First-principles data

We ran HSE06 on SrCaBi2O6 (R3) (-0.75% biaxial strain in the (10-10) plane) and found that its calculated smallest direct gap is 3.674 eV, its energy relative to the unstrained cell is 0.719 meV/atom and its mean in-plane stress, positive in tension is -1.009 GPa.